Computed values

According to DFT (PBEsol), LiAg3O2 (Ibam) has a m$_e$* of 1.69 m0. According to r2SCAN+rVV10, rhombohedral ordered Cd$_{0.8}$Hg$_{0.2}$Te (No. 160) has a m$_e$* of 0.06 m0. According to r2SCAN+rVV10, tetragonal magnesium tin oxide (MgSnO$_2$) (No. 99) has a m$_e$* of 0.49 m0. At the DFT (PBEsol) level, hexagonal ordered Sn$_{1.5}$Ge$_{1.5}$N$_4$ (No. 174) shows a m$_e$* of 0.16 m0. At the DFT (PBEsol) level, monoclinic potassium tin arsenide (K$_5$SnAs$_3$) (No. 14) ((001) in-plane biaxial strain of +1%) shows a m$_e$* of 0.13 m0. According to r2SCAN meta-GGA, ScGaN2 (P3m1) has a m$_e$* of 0.22 m0. According to DFT (PBE), tetragonal ordered GeHf$_{0.5}$Ti$_{0.5}$O$_3$ (No. 107) (pressurized to 6 GPa) has a m$_e$* of 0.42 m0. According to DFT (PBEsol), trigonal magnesium cadmium zinc oxide (Mg$_2$CdZn$_3$O$_6$) (No. 156) ((11-20) in-plane biaxial strain of +2.4%) has a m$_e$* of 0.22 m0. According to DFT (PBEsol), beta-Li$_3$PO$_4$ (uniaxial strain ε = +1.6% along [001]) has a m$_e$* of 0.61 m0. At the r2SCAN meta-GGA level, Ge3N4 (P31c) (-1% biaxial strain in the (0001) plane) shows a m$_e$* of 0.26 m0. At the DFT (PBEsol) level, AgGaSSe (I212121) shows a m$_e$* of 0.08 m0. According to DFT (PBEsol), tetragonal rubidium indium telluride (RbInTe$_2$) (No. 140) has a m$_e$* of 0.28 m0. At the r2SCAN meta-GGA level, monoclinic lead tin titanium oxide (Pb$_3$SnTi$_2$O$_9$) (No. 8) (remark: doubtful) shows a m$_e$* of 1.63 m0. At the DFT-LDA level, monoclinic LaSb$_3$O$_8$ (No. 8) shows a m$_e$* of 1.48 m0. At the r2SCAN+D3(BJ) level, trigonal Hf$_4$PtS$_2$Se$_8$ (No. 156) shows a m$_e$* of 0.52 m0. At the r2SCAN meta-GGA level, trigonal GaAl$_2$B$_3$N$_6$ (No. 156) (applied [11-20]–[1-100] shear of +1.5%) (remark: doubtful) shows a m$_e$* of 0.59 m0. At the PBE+D3(BJ) level, orthorhombic ordered Hf$_{0.25}$Zr$_{0.25}$Ti$_{0.5}$O$_2$ (No. 25) shows a m$_e$* of 0.97 m0. According to DFT (PBEsol), monoclinic ordered Ga$_{0.5}$Al$_{0.5}$As (No. 8) has a m$_e$* of 0.09 m0. At the DFT (PBEsol) level, AlBiFe₂O₆ (R3) shows a m$_e$* of 1.64 m0. At the PBE+U level, rhombohedral gadolinium gallium oxide (GdGaO$_3$) (No. 161) shows a m$_e$* of 0.42 m0. According to DFT (PBE), tetragonal ordered W$_{0.5}$Mo$_{0.5}$O$_3$ (No. 103) ((001) in-plane biaxial strain of +0.5%) (remark: doubtful: the result may have an error that comes from the set-up or the analysis) has a m$_e$* of 0.23 m0. According to DFT (PBEsol), rhombohedral ordered KCl$_{0.5}$Br$_{0.5}$ (No. 166) (biaxially strained by +1% in the (0001) plane, cell otherwise fixed) has a m$_e$* of 0.40 m0. According to DFT (PBE), trigonal YAl$_4$BN$_6$ (No. 156) (remark: doubtful) has a m$_e$* of 0.46 m0. At the rSCAN level, C (Ia-3) shows a m$_e$* of 0.41 m0. Measurements on C (diamond, Fd-3m) find an electron mass of 0.386 m_e (single crystal, conductivity, time-resolved cyclotron resonance). At the DFT (PBEsol) level, monoclinic Pb$_2$P$_2$S$_7$ (No. 5) (ε = +1% along [001], all other strain components zero) (remark: doubtful) shows a m$_e$* of 1.11 m0. At the revPBE+D3 level, Cd3ZnTe2Se2 (Cmm2) shows a m$_e$* of 0.08 m0. At the DFT (PBEsol) level, SnSi2O6 (C2) (-1.6% biaxial strain in the (001) plane) shows a m$_e$* of 0.55 m0. At the DFT (PBE) level, Ga2PAs (P3m1) shows a m$_e$* of 0.08 m0. According to DFT (PBE), rhombohedral ordered Ca$_{0.25}$Ba$_{0.75}$O$_2$ (No. 148) has a m$_e$* of 0.71 m0. At the rev-vdW-DF2 level, monoclinic ordered NiCl$_{1.5}$Br$_{0.5}$ (No. 12) (biaxially strained by +3% in the (001) plane, cell otherwise fixed) (remark: doubtful) shows a m$_e$* of 1.27 m0. At the r2SCAN meta-GGA level, rhombohedral gallium indium oxide (GaInO$_3$) (No. 167) shows a m$_e$* of 0.21 m0. According to DFT (PBEsol), hexagonal indium niobium carbide (InNbC$_2$) (No. 186) (biaxially strained by +2.4% in the (11-20) plane, cell otherwise fixed) (remark: doubtful) has a m$_e$* of 0.77 m0.